First-principles data

1. monoclinic Ta2NbSe6H3 (Cm): HSE06+D3 average distance d_avg from Ta to the 3 nearest atoms 1.964 angstrom, average distance d_avg from Nb to the 3 nearest atoms 1.952 angstrom